Calculated properties

Calculations on As on the S site (site 2 of 2) in ordered CdS$_{0.5}$Se$_{0.5}$ in P3m1, no. 156 (x_As = 25%) with SCAN yield a calculated gap between filled and empty levels of 0.000 eV.
With PBEsol, we obtain for a freestanding sheet of FeNiI$_{4}$ (remark: doubtful: the moment doesn't fit the electron count, so bands are partly filled on this k-mesh) a calculated gap between filled and empty levels of 0.000 eV.
With PBE, we obtain for P substituting for Te (site 1 of 4) in Cd3HgTe4 in R3m (1 in 16) a calculated gap between filled and empty levels of 0.000 eV.
Calculations on Ge on the Sb site (next to 1 Al and 3 Ga) in InGa$_{2}$Al$_{2}$Sb$_{5}$ in R3m, no. 160 (substitution level 1/20) with optB88-vdW yield a calculated gap between filled and empty levels of 0.000 eV.
With WC, we obtain for As on the S site in ordered PbS$_{0.5}$Se$_{0.5}$ in P4/mmm, no. 123 (x_As = 25%) a calculated gap between filled and empty levels of 0.000 eV.
Calculations on Sn on the Sb site in ordered AlAs$_{0.5}$Sb$_{0.5}$ in P-4m2, no. 115 (x_Sn = 25%) with PBEsol+D3(BJ) yield a calculated gap between filled and empty levels of 0.000 eV.
With PBEsol, we obtain for a neutral Ge self-interstitial in ordered Ge$_{0.25}$Si$_{0.75}$ in R3, no. 146 (24-atom host supercell) a calculated gap between filled and empty levels of 0.000 eV.
With HSEsol, we obtain for a neutral In vacancy defect (next to 4 As) in InAlAsSb in P3m1, no. 156 (36-atom host supercell) a calculated gap between filled and empty levels of 0.000 eV and a largest spin moment on one atom of 0.339 μB.
With HSE06, we obtain for a neutral Al vacancy in CuAlSiSe4 in I-4 (35-atom cell) a calculated gap between filled and empty levels of 0.134 eV, a net spin moment of the cell of 1 μB and a largest spin moment on one atom of 0.138 μB.
With vdW-DF-C09, we obtain for Cl on the Te site in α-MoTe$_{2}$ (substitution level 1/16) a calculated gap between filled and empty levels of 0.000 eV.
Calculations on a neutral Cu interstitial in InAs (32-atom host supercell) with PBE+D3(BJ) yield a calculated gap between filled and empty levels of 0.000 eV.
With HSE06@PBE, we obtain for As substituting for S (site 1 of 2) in InPS4 in C2 (under +0.75% of biaxial strain in the (100) plane, 12.5% As) a calculated gap between filled and empty levels of 1.377 eV, a net spin moment of the cell of 1 μB and a largest spin moment on one atom of 0.286 μB.
Calculations on O substituting for N (site 1 of 8) in GeSi5N8 in Pm (12.5% O) with PBE0@PBE yield a calculated gap between filled and empty levels of 2.064 eV, a net spin moment of the cell of 1 μB and a largest spin moment on one atom of 0.212 μB.
With LDA, we obtain for a neutral Zn vacancy defect in KZnBi in P4/nmm, no. 129 (24-atom host supercell) a calculated gap between filled and empty levels of 0.000 eV.
Calculations on a neutral W vacancy (next to 3 S and 3 Te) in W2S3Te in P3m1 (24-atom cell) with HSE06 (remark: doubtful: the step to a band edge, which was taken from another method's bands, may not hold here) yield a calculated gap between filled and empty levels of 0.000 eV.
With HSE06@PBE, we obtain for N substituting for O (site 3 of 3) in Ta2O5 in Pmmn (5% N) a calculated gap between filled and empty levels of 2.430 eV, a net spin moment of the cell of 1 μB and a largest spin moment on one atom of 0.246 μB.
With PBE, we obtain for Sb on the Se site in 1T-HfSe$_{2}$ in P-3m1, no. 164 (substitution level 1/18) a calculated gap between filled and empty levels of 0.000 eV.
Calculations on neutral In on the Ga site (site 5 of 5) in ordered In$_{0.375}$Ga$_{0.625}$N in P3m1, no. 156 (48-atom host supercell) with PBEsol yield a calculated gap between filled and empty levels of 0.163 eV and a calculated widest gap near the Fermi level of 0.225 eV.
Calculations on neutral Mn on the Ba site in BaMnO$_{3}$ in P6$_{3}$mc, no. 186 (30-atom host supercell) with PW91 yield a calculated gap between filled and empty levels of 0.077 eV.
With HSE06, we obtain for neutral Al on the N site (next to 6 Al) in GaAl$_{2}$N$_{3}$ in P-3m1, no. 164 (24-atom host supercell) a calculated gap between filled and empty levels of 0.000 eV.
Calculations on C substituting for N (site 2 of 8) in GaAl7N8 in Pm (6.25% C) with PBEsol yield a calculated gap between filled and empty levels of 0.000 eV.
Calculations on Pb$_{2}$Mg$_{3}$As$_{2}$O$_{2}$ in I4/mmm, no. 139 with PBEsol yield a calculated gap between filled and empty levels of 0.000 eV.
With PBE, we obtain for orthorhombic BaPbO$_{3}$ a calculated gap between filled and empty levels of 0.192 eV and a calculated widest gap near the Fermi level of 0.208 eV.
Calculations on Sn substituting for P (site 2 of 5) in Ga4Al4P5As3 in Cm (1 in 10) with r²SCAN0 yield a calculated gap between filled and empty levels of 0.000 eV.
Calculations on P substituting for O (site 2 of 4) in Y2TaNbO8 in C2 (6.25% P) with LAK yield a calculated gap between filled and empty levels of 1.331 eV.
With HSE06, we obtain for neutral As on the Sb site in In$_{2}$GaSbAs$_{2}$ in P3m1, no. 156 (24-atom host supercell) a calculated gap between filled and empty levels of 0.115 eV.
With r²SCAN, we obtain for a neutral Si vacancy (site 8 of 8) in GeSi2 in Cm (36-atom cell) a calculated gap between filled and empty levels of 0.000 eV.
With r²SCAN+D3(BJ), we obtain for a neutral In vacancy defect (site 1 of 7) in In$_{7}$AlAs$_{6}$Sb$_{2}$ in Pm, no. 6 (32-atom host supercell) a calculated gap between filled and empty levels of 0.000 eV.
With LDA, we obtain for Ge on the Al site (site 1 of 2) in ordered In$_{0.2}$Al$_{0.8}$Sb in Imm2, no. 44 (x_Ge = 12.5%) a calculated gap between filled and empty levels of 0.000 eV.
Calculations on a neutral N vacancy defect (next to 3 Si) in Zr$_{3}$Si$_{3}$N$_{8}$ in R3, no. 146 (28-atom host supercell) with r²SCAN0 yield a calculated gap between filled and empty levels of 0.000 eV.
Calculations on neutral Cd on the Ga site (site 1 of 4) in CdGa$_{4}$As$_{4}$Se in Cm, no. 8 (30-atom host supercell) with PBE yield a calculated gap between filled and empty levels of 0.000 eV.
With r²SCAN, we obtain for Sb substituting for Se in SnSSe in P3m1 (under -1.2% of biaxial strain in the (0001) plane, 1 in 9) a calculated gap between filled and empty levels of 0.000 eV.